Ta(110) with Ga on 1/4 of the lattice sites of the first layer / r²SCAN+rVV10 (remark: the added element's arrangement is assumed) / first moment of the d-projected DOS of top-layer Ta, relative to the Fermi level 1.15 eV